DFT results

amorphous Si₃N₄, surface groups: 4.3 NH₂/nm² + 4.3 NH/nm², (dimethylamino)dimethyl(3,3,3-trifluoropropyl)silane adsorbed, supercell area of 1.16 nm² by transition-state theory on ωB97M-V//r2SCAN+rVV10 (remark: not checked against measurements; one patch of a glass that a learned potential made; the slab has a lower form) -> Arrhenius E_des for intact molecular desorption at 250 °C 0.85 eV, lg(k_des/s⁻¹), molecular desorption, T = 150 °C 8.6, lg(k_des/s⁻¹), molecular desorption, T = 250 °C 10.5, lg(k_des/s⁻¹), molecular desorption, T = 350 °C 11.8, lg(k_des/s⁻¹), molecular desorption, T = 450 °C 12.8
Mo (110), bare, MoOCl4 adsorbed on a full inhibitor layer of butylphosphonic acid (bound by BuPO3H2 → PC4H10O3* + ½ H2; 5.9 per nm²), less one molecule per cell,, supercell area of 1.54 nm² by transition-state theory on rev-vdW-DF2//r2SCAN+rVV10 (remark: not checked against measurements; each molecule is taken to wait as the bound ion; the adsorbed precursor is ionized, so this holds only at about one per cell; the reference layer relaxed to a lower form; with estimated vibrations) -> Arrhenius E_des for intact molecular desorption at 400 °C 2.04 eV, lg(k_des/s⁻¹), molecular desorption, T = 250 °C -3.1, lg(k_des/s⁻¹), molecular desorption, T = 400 °C 1.3, lg(k_des/s⁻¹), molecular desorption, T = 550 °C 4.1
amorphous Al2O3 with 7.2 OH per nm², MoCl5 adsorbed on a full inhibitor layer of trichloro(propyl)silane (bound by Si(nPr)Cl3 + H* → SiC3H7Cl2* + HCl; 2.7 per nm²), less one molecule per cell,, 1.11 nm² cell by transition-state theory on rev-vdW-DF2//r2SCAN+rVV10 (remark: not checked against measurements; one patch of a glass that a learned potential made; the slab has a lower form; with estimated vibrations) -> Arrhenius E_des for intact molecular desorption at 400 °C 1.15 eV, lg(k_des/s⁻¹), molecular desorption, T = 250 °C 7.2, lg(k_des/s⁻¹), molecular desorption, T = 400 °C 9.7, lg(k_des/s⁻¹), molecular desorption, T = 550 °C 11.3
amorphous SiO₂ surface bearing 4.1 OH groups per nm², (3-aminopropyl)triethoxysilane adsorbed, supercell area of 1.45 nm² by transition-state theory on HSE06-D3(BJ)//r2SCAN+rVV10 (remark: not checked against measurements; one patch of a glass that a learned potential made; the slab has a lower form) -> Arrhenius E_des for intact molecular desorption at 250 °C 1.72 eV, lg(k_des/s⁻¹), molecular desorption, T = 150 °C 1.1, lg(k_des/s⁻¹), molecular desorption, T = 250 °C 5.1, lg(k_des/s⁻¹), molecular desorption, T = 350 °C 7.7, lg(k_des/s⁻¹), molecular desorption, T = 450 °C 9.6
amorphous TiO₂ surface bearing 4.1 OH groups per nm², TiCl4 adsorbed on a full inhibitor layer of acetic acid (bound by AcOH + OH* → C2H3O2* + H2O; 4.1 per nm²), less one molecule per cell,, supercell area of 1.46 nm² by transition-state theory on ωB97M-V//r2SCAN+rVV10 (remark: not checked against measurements; one patch of a glass that a learned potential made; with estimated vibrations) -> Arrhenius E_des for intact molecular desorption at 250 °C 0.82 eV, lg(k_des/s⁻¹), molecular desorption, T = 150 °C 7.7, lg(k_des/s⁻¹), molecular desorption, T = 250 °C 9.6, lg(k_des/s⁻¹), molecular desorption, T = 350 °C 10.9
bare TiSi₂ (C54) (001), tetrakis(dimethylamido)hafnium adsorbed on a full inhibitor layer of pyridine (bound by pyridine → C5H4N* + H*; 3.8 per nm²), less one molecule per cell,, supercell area of 1.57 nm² by transition-state theory on r2SCAN+rVV10 (remark: not checked against measurements; the slab has a lower form; with estimated vibrations) -> Arrhenius E_des for intact molecular desorption at 250 °C 0.84 eV, lg(A/s⁻¹) for desorption of the undissociated molecule, T = 250 °C 19.1, lg(k_des/s⁻¹), molecular desorption, T = 150 °C 9.1, lg(k_des/s⁻¹), molecular desorption, T = 250 °C 11.0, lg(k_des/s⁻¹), molecular desorption, T = 350 °C 12.3
wz-CoO(0001) with 5.7 bridging OH nm⁻², as a model of the native oxide on cobalt, bis(ethylcyclopentadienyl)ruthenium adsorbed on a full inhibitor layer of aniline (bound by aniline + OH* → C6H6N* + H2O; 3.6 per nm²), less one molecule per cell,, supercell area of 1.40 nm² by transition-state theory on rev-vdW-DF2//r2SCAN+rVV10 (remark: not checked against measurements; the reference layer relaxed to a lower form; this method nearly closes the oxide's gap; with estimated vibrations) -> Arrhenius E_des for intact molecular desorption at 250 °C 0.89 eV, lg(k_des/s⁻¹), molecular desorption, T = 150 °C 7.6, lg(k_des/s⁻¹), molecular desorption, T = 250 °C 9.7, lg(k_des/s⁻¹), molecular desorption, T = 350 °C 11.0
Ru (0001), bare, dichlorobis(cyclopentadienyl)hafnium adsorbed on a full inhibitor layer of acetylacetone (enol) (bound by Hacac → C5H7O2* + ½ H2; 2.5 per nm²), less one molecule per cell,, supercell area of 1.57 nm² by transition-state theory on optB88-vdW//r2SCAN+rVV10 (remark: not checked against measurements; with estimated vibrations) -> Arrhenius E_des for intact molecular desorption at 250 °C 1.22 eV, lg(k_des/s⁻¹), molecular desorption, T = 150 °C 4.0, lg(k_des/s⁻¹), molecular desorption, T = 250 °C 6.8, lg(k_des/s⁻¹), molecular desorption, T = 350 °C 8.7
amorphous HfO₂ surface bearing 6.7 OH groups per nm², benzotriazole adsorbed, supercell area of 1.19 nm² by transition-state theory on r2SCAN+rVV10 (remark: not checked against measurements; one patch of a glass that a learned potential made) -> Arrhenius E_des for intact molecular desorption at 250 °C 1.49 eV, lg(A/s⁻¹) for desorption of the undissociated molecule, T = 250 °C 18.5, lg(k_des/s⁻¹), molecular desorption, T = 150 °C 0.7, lg(k_des/s⁻¹), molecular desorption, T = 250 °C 4.1, lg(k_des/s⁻¹), molecular desorption, T = 350 °C 6.4, lg(k_des/s⁻¹), molecular desorption, T = 450 °C 8.1
W (110), bare, (diisopropylamino)silane adsorbed on a full inhibitor layer of aniline (bound by aniline → C6H6N* + ½ H2; 2.0 per nm²), less one molecule per cell,, supercell area of 1.48 nm² by transition-state theory on r2SCAN+rVV10 (remark: not checked against measurements; with estimated vibrations) -> Arrhenius E_des for intact molecular desorption at 250 °C 3.74 eV, lg(A/s⁻¹) for desorption of the undissociated molecule, T = 250 °C 18.7, lg(k_des/s⁻¹), molecular desorption, T = 150 °C -25.8, lg(k_des/s⁻¹), molecular desorption, T = 250 °C -17.3, lg(k_des/s⁻¹), molecular desorption, T = 350 °C -11.5
AlN(0001) with 75% of the surface Al atoms bearing NH₂ and 25% bearing NH₃, aniline adsorbed, supercell area of 1.00 nm² by transition-state theory on HSE06-D3(BJ)//r2SCAN+rVV10 (remark: not checked against measurements; the polar slab has an unscreened field) -> Arrhenius E_des for intact molecular desorption at 250 °C 0.54 eV, lg(k_des/s⁻¹), molecular desorption, T = 150 °C 10.2, lg(k_des/s⁻¹), molecular desorption, T = 250 °C 11.5, lg(k_des/s⁻¹), molecular desorption, T = 350 °C 12.3, lg(k_des/s⁻¹), molecular desorption, T = 450 °C 12.9
clean TiN(100), 1,3-dimethylimidazol-2-ylidene adsorbed, supercell area of 1.16 nm² by transition-state theory on rev-vdW-DF2//r2SCAN+rVV10 (remark: not checked against measurements) -> Arrhenius E_des for intact molecular desorption at 250 °C 1.29 eV, lg(k_des/s⁻¹), molecular desorption, T = 150 °C 2.3, lg(k_des/s⁻¹), molecular desorption, T = 250 °C 5.3, lg(k_des/s⁻¹), molecular desorption, T = 350 °C 7.2, lg(k_des/s⁻¹), molecular desorption, T = 450 °C 8.7
amorphous WO3 with 4.1 OH per nm² (a model of tungsten's native oxide), tricarbonyl(trimethylenemethane)ruthenium adsorbed on a full inhibitor layer of trimethoxy(propyl)silane (bound by Si(nPr)(OMe)3 + H* → SiC5H13O2* + CH4O; 2.0 per nm²), less one molecule per cell,, 1.46 nm² cell by transition-state theory on HSE06-D3(BJ)//r2SCAN+rVV10 (remark: not checked against measurements; one patch of a glass that a learned potential made; with estimated vibrations) -> Arrhenius E_des for intact molecular desorption at 250 °C 0.76 eV, lg(k_des/s⁻¹), molecular desorption, T = 150 °C 8.4, lg(k_des/s⁻¹), molecular desorption, T = 250 °C 10.2, lg(k_des/s⁻¹), molecular desorption, T = 350 °C 11.4
amorphous Ta₂O₅ surface bearing 4.7 OH groups per nm², MoO2Cl2 adsorbed on a full inhibitor layer of acetic acid (bound by AcOH + OH* → C2H3O2* + H2O; 3.9 per nm²), less one molecule per cell,, supercell area of 1.27 nm² by transition-state theory on r2SCAN+rVV10 (remark: not checked against measurements; one patch of a glass that a learned potential made; the slab has a lower form; with estimated vibrations) -> Arrhenius E_des for intact molecular desorption at 400 °C 1.80 eV, lg(A/s⁻¹) for desorption of the undissociated molecule, T = 400 °C 18.8, lg(k_des/s⁻¹), molecular desorption, T = 250 °C 1.4, lg(k_des/s⁻¹), molecular desorption, T = 400 °C 5.3, lg(k_des/s⁻¹), molecular desorption, T = 550 °C 7.8
amorphous MoO₃ with 4.1 × 10¹⁴ OH/cm² (model of Mo native oxide), MoCl5 adsorbed on a full inhibitor layer of 3-hexyne (bound by hexyne + H* → C6H11*; 2.7 per nm²), less one molecule per cell,, supercell area of 1.46 nm² by transition-state theory on optB88-vdW//r2SCAN+rVV10 (remark: not checked against measurements; one patch of a glass that a learned potential made; with estimated vibrations) -> Arrhenius E_des for intact molecular desorption at 400 °C 0.99 eV, lg(k_des/s⁻¹), molecular desorption, T = 250 °C 9.3, lg(k_des/s⁻¹), molecular desorption, T = 400 °C 11.5, lg(k_des/s⁻¹), molecular desorption, T = 550 °C 12.8
H-terminated Si(100)-(2×1), one H per surface dimer atom, (1,3-cyclohexadiene)(p-cymene)ruthenium adsorbed, supercell area of 1.18 nm² by transition-state theory on optB88-vdW//r2SCAN+rVV10 (remark: not checked against measurements; crowded by its periodic images) -> Arrhenius E_des for intact molecular desorption at 250 °C 0.92 eV, lg(k_des/s⁻¹), molecular desorption, T = 150 °C 7.3, lg(k_des/s⁻¹), molecular desorption, T = 250 °C 9.4, lg(k_des/s⁻¹), molecular desorption, T = 350 °C 10.8, lg(k_des/s⁻¹), molecular desorption, T = 450 °C 11.8